DFT results

| formula | space group | system | theory | result |
|---|---|---|---|---|
| monoclinic Ta₃VO₈ | P2/m, no. 10 | under biaxial strain of +2% in the (001) plane | DFT (PBE) | longest Ta–neighbour distance in the first coordination sphere 2.150 Å; strain perpendicular to the (001) plane -2.437 % |
| orthorhombic ordered Ta₀.₇₅Nb₀.₂₅S₂ | Pmm2, no. 25 | under biaxial strain of -0.5% in the (010) plane | PBE+D3(BJ) | longest Ta–neighbour distance in the first coordination sphere 2.470 Å; strain perpendicular to the (010) plane 0.216 % |
| TaNbMo2S8 | Imm2 | +2% biaxial strain in the (010) plane | PBE+D3(BJ) | longest Ta–neighbour distance in the first coordination sphere 2.466 Å; strain perpendicular to the (010) plane -0.501 % |
| orthorhombic AsTaF₈ | Cmmm, no. 65 | under 0.5 GPa pressure | PBE+D3(BJ) | longest Ta–neighbour distance in the first coordination sphere 1.955 Å; relative volume variation -3.372 % |
| monoclinic tantalum pentoxide | Cm, no. 8 | under uniaxial strain of +1.6% in the [001] direction | DFT (PBE) | longest Ta–neighbour distance in the first coordination sphere 2.293 Å; average transverse strain -0.369 % |
| TaTiO4 | Cmmm | +1.5% biaxial strain in the (100) plane | DFT (PBE) | longest Ta–neighbour distance in the first coordination sphere 2.045 Å; strain perpendicular to the (100) plane -0.551 % |
| orthorhombic ordered Ta₀.₅Nb₀.₅Ni₃ | Pmm2, no. 25 | under biaxial strain of -0.75% in the (100) plane | DFT (PBE) | longest Ta–neighbour distance in the first coordination sphere 2.629 Å; strain perpendicular to the (100) plane 0.586 % |
| orthorhombic TiTaNbRu₃ | Pmm2, no. 25 | under biaxial strain of -1.5% in the (001) plane | DFT (PBEsol) | longest Ta–neighbour distance in the first coordination sphere 3.325 Å; strain perpendicular to the (001) plane 1.849 % |
| monoclinic TaVO₅ | Pm, no. 6 | under 3 GPa pressure | DFT (PBE) | longest Ta–neighbour distance in the first coordination sphere 2.115 Å; relative volume variation -3.796 % |
| orthorhombic ordered Ta₅Ge₁.₅Si₁.₅ | Fmm2, no. 42 | under uniaxial strain of +1% in the [001] direction | DFT (PBE) | longest Ta–neighbour distance in the first coordination sphere 3.471 Å; average transverse strain -0.262 % |
| TaNb5N6 | Pmm2 | - | DFT (PBEsol) | longest Ta–neighbour distance in the first coordination sphere 2.210 Å |
| weberite-type Y₃TaO₇ | C222₁, no. 20 | under uniaxial strain of +2% in the [010] direction | DFT (PBEsol) | longest Ta–neighbour distance in the first coordination sphere 2.029 Å; average transverse strain -0.510 % |
| orthorhombic TiTaSiGe | Pmm2, no. 25 | under biaxial strain of -0.8% in the (010) plane | DFT (PBEsol) | longest Ta–neighbour distance in the first coordination sphere 3.100 Å; strain perpendicular to the (010) plane 0.835 % |
| monoclinic TaMoPt₄Si₆ | Pm, no. 6 | under uniaxial strain of -1.6% in the [001] direction | DFT (PBE) | longest Ta–neighbour distance in the first coordination sphere 2.978 Å; average transverse strain 0.462 % |
| monoclinic LaScTa₂O₈ | Cm, no. 8 | under biaxial strain of +1.5% in the (001) plane | DFT (PBEsol) | longest Ta–neighbour distance in the first coordination sphere 2.157 Å; strain perpendicular to the (001) plane -0.783 % |
| Ta2W3Ge5Si5 | Cm | -3.6% uniaxial strain along [010] | DFT (PBEsol) | longest Ta–neighbour distance in the first coordination sphere 2.751 Å; average transverse strain 0.524 % |
| TaNb5P6 | Imm2 | +1.2% biaxial strain in the (010) plane | DFT (PBE) | longest Ta–neighbour distance in the first coordination sphere 2.557 Å; strain perpendicular to the (010) plane -0.969 % |
| Ta3VO10 | Pm | +3.6% biaxial strain in the (001) plane | DFT-LDA | longest Ta–neighbour distance in the first coordination sphere 2.176 Å; strain perpendicular to the (001) plane -2.659 % |
| Ta2W3 | Fmmm | +1% uniaxial strain along [100] | DFT (PBEsol) | longest Ta–neighbour distance in the first coordination sphere 3.282 Å; average transverse strain -0.335 % |
| orthorhombic ordered Ta₀.₂₅Nb₀.₇₅As₀.₂₅P₀.₇₅ | Pmm2, no. 25 | under uniaxial strain of -0.75% in the [100] direction | DFT (PBEsol) | longest Ta–neighbour distance in the first coordination sphere 2.536 Å; average transverse strain 0.245 % |
| orthorhombic ordered Ta₀.₅Nb₀.₅WMo | Amm2, no. 38 | under uniaxial strain of -2% in the [010] direction | DFT (PBEsol) | longest Ta–neighbour distance in the first coordination sphere 2.806 Å; average transverse strain 0.660 % |
| Y2TaNbO8 | Immm | at 5 GPa | DFT (PBE) | longest Ta–neighbour distance in the first coordination sphere 2.045 Å; relative volume variation -2.808 % |
| monoclinic TaNb₂N₃ | C2/m, no. 12 | under 5 GPa pressure | DFT (r2SCAN) | longest Ta–neighbour distance in the first coordination sphere 2.189 Å; relative volume variation -1.598 % |
| monoclinic yttrium tantalate | C2/m, no. 12 | under uniaxial strain of -2% in the [100] direction | DFT (PBE) | longest Ta–neighbour distance in the first coordination sphere 2.271 Å; average transverse strain 0.620 % |